HSE06 hybrid DFT gives Tl2MnCl2Br4 (#139) a largest spin moment on one atom of 3.436 μB and a calculated gap between filled and empty levels of 0.875 eV.

HSE06 hybrid DFT gives a neutral Ti-site vacancy (V(Ti)) in CuTiZrS4 (#74) (28 atoms per supercell, pure elements as reference) (remark: doubtful: it includes the strain energy of another functional's geometry) a formation energy of 3.55 eV.